## RbEu2Br5 (I4/mcm), at 300 K
r²SCAN+rVV10 results
median mean free path Λ of thermal energy carriers: 8.3 nm
median v_g of heat-carrying phonons: 1.5 km s⁻¹
thermal-conductivity-weighted median phonon lifetime: 4.9 ps

## L12 Zn₃Mn (Pm3̄m)
r2SCAN results
average on-site force constant of Mn: 116 N/m
average on-site force constant of Zn: 88 N/m

## NiBa₃Sb₂O₉ (P6₃/mmc), at T = 300 K
r²SCAN+U results
phonon thermal conductivity along the a axis: 2.4 W/m-K
LTC along the b-axis: 2.4 W/m-K
lattice part of the thermal conductivity along c: 2.6 W/m-K

## V₂Ca₃O₃S₄ (P6₃), at T = 300 K
r2SCAN results
median mean free path Λ of thermal energy carriers: 12 nm
median v_g of heat-carrying phonons: 2.3 km s⁻¹
thermal-conductivity-weighted median phonon lifetime: 4.9 ps